Calculated properties

V2PdCu in P4/mmm, neutral Cu vacancy, 32-atom cell / r²SCAN+rVV10 / N(E) within ~0.4 eV of EF 0.965 states/eV per atom
PtZn3 in Pmmn, Au substituting for Pt, 1 in 8 / HSE06 / N(E) within ~0.4 eV of EF 0.230 states/eV per atom
Ag1 Al3 Cu2 In1 in Amm2 / r2SCAN / N(E) within ~0.4 eV of EF 0.335 states/eV per atom
Ag1 Al4 Ca2 Ga3 in P-4m2 / r²SCAN+SOC / N(E) within ~0.4 eV of EF 0.254 states/eV per atom
Pt4 Se5 Te5 Ti1 in P3m1, neutral Te vacancy (site 3 of 5), supercell size: 45 atoms / vdW-DF-C09 / N(E) within ~0.4 eV of EF 0.429 states/eV per atom / maximum site-projected spin moment 0.011 μB
Cu1 Fe1 Sb2 Te2 in Pmc21 / LDA (remark: not the ground state) / N(E) within ~0.4 eV of EF 0.744 states/eV per atom / spin polarisation in the vicinity of the Fermi level -53.87 % / maximum site-projected spin moment 2.161 μB
CrSn4Se8 in R-3m, neutral Se vacancy (3-fold site), 26-atom cell / r2SCAN / N(E) within ~0.4 eV of EF 0.249 states/eV per atom / spin polarisation in the vicinity of the Fermi level 28.60 % / total spin magnetic moment of the cell 5.444 μB / maximum site-projected spin moment 3.158 μB
Mn3 Nb2 Pt1 in R-3m / vdW-DF3-opt1 / N(E) within ~0.4 eV of EF 1.133 states/eV per atom
Al8 Cr4 Yb1 in I4/mmm, Co dopant on a Cr site, 12.5% Co substitution / r2SCAN (remark: doubtful; 4f moments left out) / N(E) within ~0.4 eV of EF 0.495 states/eV per atom / spin polarisation in the vicinity of the Fermi level -2.70 % / total spin magnetic moment of the cell 4.049 μB / maximum site-projected spin moment 2.751 μB
In3Au2Sb2P3 in Cm / PBEsol / N(E) within ~0.4 eV of EF 0.460 states/eV per atom
Mo2 Nb1 Ti1 in F-43m, neutral antisite Nb on the Ti sublattice, supercell size: 32 atoms / r²SCAN+SOC / N(E) within ~0.4 eV of EF 1.016 states/eV per atom
gamma TiAl / LDA / N(E) within ~0.4 eV of EF 0.895 states/eV per atom
In2 La1 Mg1 Zn1 in I-4m2 / HSE06 / N(E) within ~0.4 eV of EF 0.276 states/eV per atom
P3 S1 Se4 Y8 in R-3m, neutral Y vacancy (next to 2 P, 1 S and 3 Se), supercell size: 32 atoms / PBEsol / N(E) within ~0.4 eV of EF 0.310 states/eV per atom
Ir1 Mg1 Rh1 Ti1 in F-43m, Ag dopant on a Rh site, 1 out of 8 / PBEsol / N(E) within ~0.4 eV of EF 0.379 states/eV per atom
Cl4 K1 O1 Os1, Rb dopant on a K site in a sheet, 1 out of 4 / HSE06 / N(E) within ~0.4 eV of EF 0.041 states/eV per atom / spin polarisation in the vicinity of the Fermi level -77.67 % / maximum site-projected spin moment 1.281 μB